Calculated properties

RhNbO4 (Cmmm) by DFT (PBEsol) → density of states within about 0.2 eV of the Fermi level 0.280 states/eV per atom, Drude plasma energy (mean over directions) 2.582 eV, resistivity times mean free path, ρλ (mean over directions) 25.46 10⁻¹⁶ Ω m²
Ga2FeAsS3 (Cm) by SevenNet-0 (machine-learned potential) (remark: not the ground state) → shear modulus (Hill average) 14.61 GPa, Young's modulus (Hill average) 36.78 GPa, Poisson's ratio (Hill average) 0.259, longitudinal speed of sound in a polycrystal 3.454 km/s, transverse speed of sound in a polycrystal 1.971 km/s, elastic Debye temperature 228.9 K
cubic Zr6In2N (Fm-3m, no. 225) by PET-OMAD-S (machine-learned potential) → formation energy -0.67 eV/atom
trigonal Ta2Si (P-3m1, no. 164), (10-10) in-plane biaxial strain of -2% by DFT (PBEsol) → lowest optical phonon at the zone centre (negative if imaginary) 120.3 cm⁻¹